Computed values

| Compound | Space group | Functional | Remark | Energy relative to the composition-weighted average of Ga2SbSe and Ga2SbS in their R-3m forms [meV/atom] |
|---|---|---|---|---|
| Ga6Sb3SeS2 | C2/m | PBEsol | doubtful: the cell and its end members may not have kept one structure | 1.381 |